r2SCAN run on In₃Sn (Pm-3m, #221), neutral missing In atom, 32-atom cell, In-rich growth conditions (remark: doubtful) finished: formation energy = 0.13 eV
optB88-vdW run on Ru₃Ir₂NiAl₂ (P4/mmm, #123), (110) slab, t_film = 7.7 Å finished: density of states within about 0.2 eV of the Fermi level = 1.061 states/eV per atom